Computed values

We ran DFT-r2SCAN on orthorhombic Y2Ta3NbGe4 [C222] and found that its average DOS within approximately ±0.4 eV of the Fermi level is 0.294 states/eV per atom and its E_mix (ref. YTa2Ge2 and YNb2Ge2, both I4/mmm) is 0.269 meV per atom.